Task: estimate the r2SCAN-D4//ωB97X-D3(BJ) result for gaseous CHI3 (name: triiodomethane) (remark: not checked against measurements).
Answer: adiabatic ionization energy (rearranged cation) 8.86 eV, vertical electron affinity EA_v 1.20 eV, AEA 1.86 eV and negative-ion vertical detachment energy 2.52 eV

Task: estimate the r2SCAN-D4//ωB97X-D3(BJ) result for gaseous Co(NMe2) (name: (dimethylamido)cobalt) (remark: not checked against measurements; a ground state's spin is unsure).
Answer: adiabatic ionization potential 6.64 eV, vertical electron affinity EA_v 0.86 eV and AEA 0.95 eV

Task: estimate the r2SCAN-D4//ωB97X-D3(BJ) result for gaseous Me2SO (name: dimethyl sulfoxide).
Answer: adiabatic ionization potential 8.52 eV

Task: estimate the B2GP-PLYP-D3(BJ)//ωB97X-D3(BJ) result for gaseous AgBr (name: silver monobromide) (remark: not checked against measurements; includes a large, rough spin-orbit shift).
Answer: adiabatic ionization potential 9.28 eV

Task: estimate the ωB97M-V//ωB97X-D3(BJ) result for gaseous TiCl2(NHMe) (name: dichloro(methylamido)titanium) (remark: not checked against measurements).
Answer: adiabatic ionization potential 7.97 eV

Task: estimate the ωB97M-V//ωB97X-D3(BJ) result for gaseous BEt (name: ethylboron) (remark: not checked against measurements).
Answer: adiabatic ionization energy (rearranged cation) 8.51 eV

Q: What does ωB97M-V//ωB97X-D3(BJ) give for gaseous NHF (name: fluorohydridonitrogen) (remark: not checked against measurements; a ground state's spin is unsure)?
A: The adiabatic ionization potential is 11.64 eV.

Q: What does r2SCAN-D4//ωB97X-D3(BJ) give for gaseous CrO2 (name: chromium dioxide) (remark: the double hybrid and the other functionals disagree)?
A: The adiabatic ionization potential is 9.50 eV.

Task: estimate the ωB97M-V//ωB97X-D3(BJ) result for gaseous Zr(iPr)(OMe)2 (name: isopropyldimethoxozirconium) (remark: not checked against measurements).
Answer: adiabatic ionization energy (rearranged cation) 5.44 eV

Q: What does r2SCAN-D4//ωB97X-D3(BJ) give for gaseous disilazane?
A: The adiabatic ionization potential is 9.01 eV.

Q: What does PBE0-D3(BJ)//ωB97X-D3(BJ) give for gaseous Rh(C2H4)(CO) (name: carbonyl(ethylene)rhodium) (remark: not checked against measurements; a ground state's spin is unsure)?
A: The adiabatic ionization potential is 7.30 eV.

Task: estimate the PBE0-D3(BJ)//ωB97X-D3(BJ) result for gaseous MoCl5(NHtBu) (name: (tert-butylamido)pentachloromolybdenum) (remark: not checked against measurements; the neutral has a lower form; the ion is at best metastable).
Answer: adiabatic ionization energy (rearranged cation) 8.04 eV

Q: What does B2GP-PLYP-D3(BJ)//ωB97X-D3(BJ) give for gaseous AlClI (name: chloroiodoaluminium)?
A: The adiabatic ionization potential is 7.43 eV.

Q: What does r2SCAN-D4//ωB97X-D3(BJ) give for gaseous Si(CF3)4 (name: tetrakis(trifluoromethyl)silane) (remark: not checked against measurements; the ion is at best metastable)?
A: The adiabatic ionization potential is 11.20 eV.

Task: estimate the r2SCAN-D4//ωB97X-D3(BJ) result for gaseous GeBr2I2 (name: dibromodiiodogermane) (remark: not checked against measurements).
Answer: adiabatic ionization potential 9.22 eV and AEA 2.70 eV

Task: estimate the B2GP-PLYP-D3(BJ)//ωB97X-D3(BJ) result for gaseous VCp (name: (cyclopentadienyl)vanadium) (remark: this method's mean absolute error is over its lab check's limit).
Answer: adiabatic ionization potential 5.63 eV

Task: estimate the r2SCAN-D4//ωB97X-D3(BJ) result for gaseous As(tBu)Cl2 (name: (tert-butyl)dichloroarsine) (remark: not checked against measurements).
Answer: adiabatic ionization potential 8.53 eV, AEA 1.37 eV and negative-ion vertical detachment energy 2.95 eV

Task: estimate the B2GP-PLYP-D3(BJ)//ωB97X-D3(BJ) result for gaseous AlMe2(NSi2H6) (name: (disilylamido)dimethylaluminium) (remark: not checked against measurements).
Answer: adiabatic ionization potential 8.84 eV, AEA 0.18 eV and negative-ion vertical detachment energy 1.15 eV

Q: What does ωB97M-V//ωB97X-D3(BJ) give for gaseous SF6 (name: sulfur hexafluoride) (remark: not checked against measurements)?
A: The ionization energy (adiabatic, cation in loosely held pieces) is 13.90 eV and the negative-ion vertical detachment energy is 3.70 eV.

Task: estimate the B2GP-PLYP-D3(BJ)//ωB97X-D3(BJ) result for gaseous RhF4 (name: rhodium tetrafluoride) (remark: not checked against measurements; a ground state's spin is unsure).
Answer: adiabatic ionization potential 12.27 eV

Q: What does ωB97M-V//ωB97X-D3(BJ) give for gaseous FeBr(CO)3 (name: bromotricarbonyliron) (remark: not checked against measurements; far from the other functionals; a ground state's spin is unsure)?
A: The adiabatic ionization potential is 7.46 eV.

Q: What does r2SCAN-D4//ωB97X-D3(BJ) give for gaseous ZnMe(iPr) (name: isopropyl(methyl)zinc) (remark: not checked against measurements)?
A: The adiabatic ionization potential is 7.78 eV.

Q: What does PBE0-D3(BJ)//ωB97X-D3(BJ) give for gaseous C2H5 (name: ethyl radical)?
A: The adiabatic ionization potential is 8.16 eV.

Q: What does ωB97M-V//ωB97X-D3(BJ) give for gaseous NCl2Br (name: bromodichloroamine) (remark: not checked against measurements)?
A: The adiabatic ionization potential is 9.32 eV, the vertical electron affinity EA_v is 1.18 eV and the AEA to a markedly elongated anion structure is 2.50 eV.

Q: What does PBE0-D3(BJ)//ωB97X-D3(BJ) give for gaseous La(OMe) (name: methoxolanthanum) (remark: not checked against measurements)?
A: The adiabatic ionization potential is 5.24 eV, the vertical electron affinity EA_v is 0.46 eV, the AEA is 0.49 eV and the negative-ion vertical detachment energy is 0.59 eV.

Task: estimate the B2GP-PLYP-D3(BJ)//ωB97X-D3(BJ) result for gaseous RhCl2(NH2) (name: amidodichlororhodium) (remark: not checked against measurements; a ground state's spin is unsure).
Answer: adiabatic ionization potential 9.05 eV, vertical electron affinity EA_v 1.92 eV and AEA 2.83 eV

Task: estimate the r2SCAN-D4//ωB97X-D3(BJ) result for gaseous SiH2F (name: fluorosilyl radical).
Answer: adiabatic ionization potential 8.26 eV

Task: estimate the r2SCAN-D4//ωB97X-D3(BJ) result for gaseous TaO(OH)3 (name: trihydroxooxotantalum) (remark: not checked against measurements).
Answer: adiabatic ionization potential 9.96 eV

Q: What does CCSD(T)//ωB97X-D3(BJ) give for gaseous CHI2 (name: diiodomethyl radical)?
A: The adiabatic ionization potential is 7.74 eV.

Task: estimate the ωB97M-V//ωB97X-D3(BJ) result for gaseous C7H9 (SMILES C[CH]C1=CC=CC1) (remark: not checked against measurements).
Answer: adiabatic ionization potential 6.53 eV

Q: What does CCSD(T)//ωB97X-D3(BJ) give for gaseous AlHI (name: hydridoiodoaluminium)?
A: The adiabatic ionization potential is 7.11 eV.

Q: What does PBE0-D3(BJ)//ωB97X-D3(BJ) give for gaseous Mo(O)Et (name: ethyloxomolybdenum) (remark: not checked against measurements; a ground state's spin is unsure)?
A: The adiabatic ionization energy (rearranged cation) is 7.31 eV, the AEA is 0.81 eV and the negative-ion vertical detachment energy is 0.85 eV.